Ag4Al7 (P1), Li at the Ag position (site 2 of 4), site fraction 1/12 by HISS -> density of states within about 0.4 eV of the Fermi energy 0.245 states/eV per atom
PtCu5 (Cm), neutral Cu monovacancy (site 4 of 5), 36-site supercell by r²SCAN -> density of states within about 0.4 eV of the Fermi energy 0.372 states/eV per atom
La2Au7Al3 (P2/m) by vdW-DF-C09 -> density of states within about 0.4 eV of the Fermi energy 0.461 states/eV per atom
La2AsTe (R-3m) by GGA-PBEsol -> density of states within about 0.4 eV of the Fermi energy 0.416 states/eV per atom
Ca2MoAgO6 (C2/m) by GGA-PBEsol -> density of states within about 0.4 eV of the Fermi energy 0.238 states/eV per atom
NbSnPt2S8 (C2/m) by HSE06 -> density of states within about 0.4 eV of the Fermi energy 0.163 states/eV per atom
Ge4Si9C (Cm), neutral Ge monovacancy (next to 1 Ge and 3 Si), 28-site supercell by GGA-PBEsol (remark: doubtful: a label or description may not fit the structure that was computed) -> density of states within about 0.4 eV of the Fermi energy 0.207 states/eV per atom
PtCu3 (Pm-3m), Mn at the Pt position, site fraction 1/8 by GGA-PBEsol -> density of states within about 0.4 eV of the Fermi energy 0.418 states/eV per atom, near-E_F spin polarization -11.28 %, total spin magnetic moment of the cell 4.522 μ_B, largest on-site spin moment 3.760 μ_B
Ti10AuSb5 (C2), neutral Sb monovacancy (next to 2 Au and 8 Ti), 32-site supercell by HSE06 -> density of states within about 0.4 eV of the Fermi energy 0.632 states/eV per atom
In3Ga3As2Sb4 (C222) by r2SCAN+D3(BJ)-ATM+SOC -> density of states within about 0.4 eV of the Fermi energy 0.374 states/eV per atom
Zr2Ir2NiCuAl2 (P-4m2), Hf at the Zr position, doped with 12.5% hafnium by r²SCAN -> density of states within about 0.4 eV of the Fermi energy 0.596 states/eV per atom
WMoCu2Al8 (P312), neutral antisite Mo on the Cu sublattice (next to 9 Al and 3 W), 36-site supercell by HSE06 -> density of states within about 0.4 eV of the Fermi energy 0.351 states/eV per atom